Calculated properties

Q: What does r2SCAN give for orthorhombic cobalt diselenide?
A: The shear modulus G is 51.8 GPa, the E is 132 GPa, the Poisson's coefficient ν is 0.28, the mass per unit volume is 6.90 g/cc, the bulk modulus under hydrostatic loading is 99.3 GPa and the universal anisotropy index (5G_V/GR + KV/KR − 6) is 0.18.
Experimentally, it has a density of 7.22 g/cm³ (hastite, calculated from X-ray cell).

Task: estimate the r2SCAN result for RbBaGaF6 (P-31c).
Answer: mean Bader charge on rubidium atoms 0.91 e, mean Bader charge on barium atoms 1.76 e, mean Bader charge on gallium atoms 2.19 e and mean Bader charge on fluorine atoms -0.81 e

Task: estimate the r2SCAN result for CaAgSn2 (Cmcm).
Answer: real part of the dielectric function at 633 nm -0.35 and imaginary relative permittivity (2nk) at 633 nm 19

Task: estimate the r2SCAN result for Ti6FeZn (I4/mmm).
Answer: CIE 1976 lightness 78, CIELAB a* 1, yellowness (b*) 1 and chroma in the CIE L*a*b* colour space 1